DFT results

compound, space group, method, shear modulus [GPa], Young's modulus [GPa]
TbCuO₂, "R3̄m, #166", r2SCAN, 35, 97